DFT results

Within rev-vdW-DF2 with spin-orbit coupling, a 6-layer stack of BN in Ab Bc Ca Bc Ca Ab stacking (site order: bottom to top, uppercase = anion) (remark: not checked against measurements) is found to have a wavefunction weight on layer 5 from the bottom at the conduction band edge E$_{c}$ of 35 % and a wavefunction weight on layer 6 from the bottom at the conduction band edge E$_{c}$ of 34 %.
Within GGA-PBEsol, the band of the up-and-down vibration of H bonded to three Ru (one mode per cell) at the reacting site after the step OMe* → H2C=O* + H* (earlier: OMe is adsorbed alone) on clean Ru(0001) (cell covering 1.0 square nanometres) (remark: not checked against measurements; the product may have lower forms) is found to have an IR intensity per cell with the field normal to the surface of 0.0 km/mol.
SiMe3(NMe2) adsorbed on hydroxylated α-Al2O3(1-102), with 4.1 terminal OH and 4.1 bridging OH per nm² (molecular adsorbate, areal density 0.82 nm⁻²) was studied in r2SCAN+rVV10, where its deformation energy of the surface equals 0.06 eV, its adsorbate contribution to the deformation energy equals 0.02 eV, its adsorbate-surface interaction energy E$_{int}$ at the adsorbed geometry equals -0.89 eV and its non-local dispersion part of the adsorption energy equals -0.41 eV.
N$_{2}$H$_{4}$ on (CH$_{3}$)$_{3}$CN-precovered Mo(110) (2.9 (CH$_{3}$)$_{3}$CN/nm²) (1.75 nm² of surface per periodic cell) was studied in rev-vdW-DF2 (remark: this method missed its lab check on clean surfaces; the clean surface's cell may differ in width), where its ΔE$_{ads}$ relative to the clean surface (positive = weaker adsorption) equals 0.59 eV.